Computed values

compound & symmetry & observed & method & result \\
\hline
Bi$_{2}$Mg$_{2}$Yb & No. 164 & - & r2SCAN & density 7.16 g/cm3; decomposition energy ΔE$_{d}$ (compound minus competing phases) -85 meV per atom; energy of cohesion 2.66 eV per atom \\
Ti3Zn2Ga & Cmmm & - & PBEsol & density 6.39 g/cm3; decomposition energy ΔE$_{d}$ (compound minus competing phases) -1 meV per atom; DOS at E$_{F}$ 0.97 per eV per atom \\
ScAlO3 & R-3 & ScAlO3 (perovskite, Pnma): density = 4.28 g/cm³ & r2SCAN & density 3.98 g/cm3; decomposition energy ΔE$_{d}$ (compound minus competing phases) 70 meV per atom; energy of cohesion 6.74 eV per atom \\
Pt$_{2}$HfCa & No. 123 & - & r2SCAN & density 12.67 g/cm3; decomposition energy ΔE$_{d}$ (compound minus competing phases) 9 meV per atom; energy of cohesion 6.06 eV per atom; DOS at E$_{F}$ 0.52 per eV per atom \\